Simulation summary

Q: What does LDA give for NaAlSe2 in R3m?
A: The mean electron mass is 0.40 electron masses.

Task: estimate the r²SCAN result for Y4N2Br3Cl3 in Cm.
Answer: mean electron mass 1.40 electron masses

Q: What does LDA give for NaN3 in I4/mcm?
A: The mean electron mass is 0.93 electron masses.

Task: estimate the GGA-PBEsol result for CsZnBiBr6 in P312.
Answer: mean electron mass 0.89 electron masses

Task: estimate the GGA-PBEsol result for Mg2In3GaO8 in R-3m.
Answer: mean electron mass 0.25 electron masses

Q: What does GGA-PBEsol give for Ca4GeS5 in I4 (remark: doubtful)?
A: The mean electron mass is 0.43 electron masses.

Task: estimate the r2SCAN+D3(BJ)+SOC result for LiAlSiSe4 in I-4.
Answer: mean electron mass 0.78 electron masses

Task: estimate the r²SCAN result for K3RbMgAs2 in R3m.
Answer: mean electron mass 0.22 electron masses

Q: What does MGGAC give for HfGeO4 in I41/amd?
A: The mean electron mass is 0.48 electron masses.

Task: estimate the r²SCAN result for BAl2As2Sb in Pm (remark: doubtful).
Answer: mean electron mass 0.34 electron masses

Q: What does GGA-PBEsol give for Ba3SnTi2O9 in P-3m1 (remark: doubtful)?
A: The mean electron mass is 1.36 electron masses.

Task: estimate the GGA-PBEsol result for K2SnTeO6 in R3.
Answer: mean electron mass 0.47 electron masses

Q: What does SCAN give for TlCu2InCl6 in R-3?
A: The mean electron mass is 0.48 electron masses.

Task: estimate the LDA result for InAlPSb in Pmc21.
Answer: mean electron mass 0.13 electron masses

Q: What does N12 give for Mg2HgSSe2 in P3m1?
A: The mean electron mass is 0.12 electron masses.

Task: estimate the r2SCAN+D4 result for Ba4P2FBr in P2/m (remark: doubtful).
Answer: mean electron mass 0.48 electron masses

Task: estimate the r²SCAN result for Ba2GaSbO6 in Fm-3m.
Answer: mean electron mass 0.17 electron masses

Q: What does optB88-vdW give for CsCu2VS4 in Ama2?
A: The mean electron mass is 3.44 electron masses.

Q: What does r²SCAN give for Al5As4Sb in I-4m2 (remark: doubtful)?
A: The mean electron mass is 0.35 electron masses.

Task: estimate the r²SCAN result for Ga7P5As2 in R3m (remark: doubtful).
Answer: mean electron mass 0.21 electron masses

Task: estimate the HSE result for KHTe in P21/m.
Answer: mean electron mass 0.37 electron masses

Task: estimate the GGA-PBEsol result for Sc2Ga2AlN5 in R3m.
Answer: mean electron mass 0.48 electron masses

Q: What does r2SCAN+SOC give for CsRbCa2As2 in P4mm?
A: The mean electron mass is 0.25 electron masses.

Q: What does WC give for Sr4Mg2SbAs3 in Cm?
A: The mean electron mass is 0.14 electron masses.